ZrIr<sub>2</sub>Co in C2/m / optB88-vdW / electronic density of states near the Fermi level (within about 0.4 eV) 0.958 states/eV per atom